## m-ZrO2 (-111) slab in vacuum (P21/c, 5 cation layers), double-sided H2O adsorption, 5 per side per 44 Å² cell
r2SCAN on r2SCAN+rVV10 geometries results
remark: the same calculation in r2SCAN+rVV10 missed its lab check
surface energy σ (mean of both faces, relative to the crystal and free H2O at 0 K): -0.68 J m⁻²
integral adsorption energy per H2O, starting from the uncovered film (negative for exothermic uptake): -1.011 eV

## Pca2_1 HfO2 (010) slab in vacuum (2 cation layers), polar axis [001], H2O-covered surfaces (2 H2O/26 Å² each)
HSE06 on r2SCAN+rVV10 geometries results
remark: the same calculation in r2SCAN+rVV10 missed its lab check
surface energy σ (mean of both faces, relative to the crystal and free H2O at 0 K): -0.03 J m⁻²
integral adsorption energy per H2O, starting from the uncovered film (negative for exothermic uptake): -1.495 eV

## Pca2_1 Hf0.5Zr0.5O2 (110) slab in vacuum (8 cation layers), polar axis along c, alternating Hf and Zr planes, 4 H2O adsorbed per 37 Å² surface cell on each side
PBEsol on r2SCAN+rVV10 geometries results
remark: the same calculation in r2SCAN+rVV10 missed its lab check
surface energy σ (mean of both faces, relative to the crystal and free H2O at 0 K): -0.73 J m⁻²
integral adsorption energy per H2O, starting from the uncovered film (negative for exothermic uptake): -1.334 eV